{"compound": "amorphous InGaZnO4", "system": "O atom (bonded to 1 Ga and 3 Zn; 3.77 Å from the defect) at interstitial H (charge -1; as a hydroxyl; nearest metals In at 2.6 Å, Zn at 2.6 Å, Ga at 2.7 Å, Ga at 2.8 Å and In at 3.0 Å)", "method": "DFT (r2SCAN)", "remark": "not checked against measurements; a learned potential made the glass; metals trap two of the electrons, and in HSE06 such forms are almost never as stable as charge +1; includes a lasting rearrangement of the glass; without the cell's charged background, about 0.2 eV higher per unit of positive charge; with the core hole its sign may differ", "initial-state oxygen 1s core-electron binding energy minus its mean value in the film without defects [eV]": 0.53, "ΔEB(O 1s, initial state) with respect to the same site in the defect-free cell [eV]": 0.19}